First-principles data

crystal; symmetry; theory; R(450 nm) [%]; R(550 nm) [%]; R(633 nm) [%]; R(650 nm) [%]
monoclinic Zr2Cu; C2/m; r²SCAN; 58; 59; 62; 63